First-principles data

iridium(IV) oxide in P4₂/mnm, helium trapped by the oxygen vacancy, helium with 5 O and 2 Ir in its coordination shell
functional: RPBE on rescaled r2SCAN geometries
remark: not checked against measurements
binding energy Eb between the vacancy and the He interstitial (zero-point vibrations omitted, positive if binding is favourable): 0.25 eV
trapping energy of interstitial helium at the vacancy (positive if trapping is favourable, including r2SCAN zero-point energy): 0.25 eV